Compound  Symmetry  Method  Remark  Result
SrZrP2  R-3m  r²SCAN  -  cutoff MFP giving half of the total lattice thermal conductivity at 300 K by the BTE with the r2SCAN meta-GGA 28.3 nm; proportion of heat-carrying phonon scattering due to four-phonon interactions in an r2SCAN BTE calculation at 300 K 6.0 %
intermetallic La<sub>3</sub>Ag<sub>11</sub>  Immm  r²SCAN+rVV10, for the best-conducting or the mean polarisation  above a zero of ε1 at 3.57 eV that is too damped to count  first plasmon energy E<sub>p</sub> (best-conducting or mean polarisation) 9.14 eV
thorium cobalt boride (Th<sub>2</sub>Co<sub>6</sub>B)  Fm-3m  r²SCAN  -  calculated density 11.29 g/cm^3; decomposition energy (negative if stable) 119 meV atom⁻¹; E<sub>coh</sub> 5.24 eV/atom; total DOS at the Fermi energy 0.35 per eV per atom
intermetallic ScZrOsIr  F-43m  r²SCAN  -  cell volume per atom 17.1 Å3/atom